At the r²SCAN+rVV10 level, (HfO₂)₀.₅₅(ZrO₂)₀.₄₅ glass (remark: a learned potential made the glass) shows an ε∞ of 4.53 and an ε_static of 21.2.

According to HSE06, Coᵢ in Al₄₀O₆₀ glass (site-averaged) (remark: this method missed its lab check; a learned potential made the glass) has a vertical defect level above Ev, charge state 0 to +1 of 2.80 eV and an EC − Et, vertical transition 0 → +1 of 2.66 eV.